DFT results

Ti₂PtH₂ (titanium platinum hydride) (space group I4/mmm, #139)
functional: r2SCAN meta-GGA
remark: the magnetic order is undecided
magnetization M: 0.11 μB/atom

Na₂MgSnTe₄ (sodium magnesium tin telluride) (space group I4̄, #82)
functional: r²SCAN+rVV10
E_f: -0.74 eV atom⁻¹

NaCrSe2 (space group R-3m)
functional: r²SCAN+rVV10, averaged at 300 K
average effective mass of holes: 2.10 m_e

Sr₃Hf₃O₆(BO₃)₂ (space group P6̄2m, #189)
functional: r²SCAN, of the electrons alone, at long wavelengths
refractive index n: 1.865
refractive index anisotropy (Δn): 0.055

RaOs₄Sb₁₂ (radium osmium antimonide) (space group Im3̄, #204)
functional: PBEsol, at 300 K with vibrations
mean atomic volume at room temperature from the PBEsol functional with lattice vibrations: 24.28 Å^3/atom

delafossite copper scandium oxide (space group R3̄m, #166), temperature: 300, grain: 20
functional: r2SCAN meta-GGA
κL along the highest-κ direction at room temperature (r2SCAN, BTE): 30.46 W/(m·K)
direction-averaged phonon thermal conductivity of the isotopically pure crystal at room temperature from the Boltzmann transport equation with r2SCAN: 23.60 W/(m·K)
proportion of heat-carrying phonon scattering due to four-phonon interactions in an r2SCAN BTE calculation at room temperature: 17 %
phonon MFP at 50% of cumulative κL at room temperature from the Boltzmann transport equation with r2SCAN: 91.3 nm

rock-salt BaO (space group Fm-3m)
functional: a symmetry test for piezoelectricity
absolute c-axis piezoelectric strain coefficient d33: 0.0 pC/N
maximum electromechanical coupling coefficient k_t²: 0.0 %
maximum longitudinal piezoelectric strain coefficient: 0.0 pC/N
piezoelectric coefficient e33 along the direction of its maximum: 0.00 C m⁻²
largest transverse piezoelectric stress coefficient e31,f of a film clamped in plane: 0.00 C m⁻²
maximum piezoelectric voltage constant g33: 0 mV m/N

CaIn₂SnO₆ (calcium indium tin oxide) (space group R3, #146)
functional: a calculation of effective masses (r²SCAN on HSE06's structure, without spin-orbit coupling)
average effective mass of holes: 3.66 m_e
conduction-band density of states effective mass: 0.26 m_e
effective electron mass mn* in the direction of lowest mass: 0.27 m_e
largest principal value of the conduction-band effective mass tensor: 0.28 m_e
splitting between the lowest and next conduction bands at the conduction band minimum: 4.05 eV
hole DOS mass: 6.59 m_e

intermetallic ScCuAl (space group P6̄2m, #189)
functional: PBEsol, at 300 K with vibrations
mean atomic volume at room temperature from the PBEsol functional with lattice vibrations: 16.40 Å^3/atom

CaIr₂Si₂ (calcium iridium silicide) (space group I4/mmm, #139)
functional: r²SCAN+rVV10
spectral width of the hyperbolic region: 0.00 eV
metric chroma (C*): 7
L* colour parameter: 73
a*: -2
b*: 7
minimum plasma energy over polarizations: 4.24 eV

beta-cuprous azide
functional: r2SCAN meta-GGA
magnetization M: 0.00 μB/atom

InI₂Br (space group I4/mmm, #139)
functional: r²SCAN+rVV10
magnetization M: 0.00 μB/atom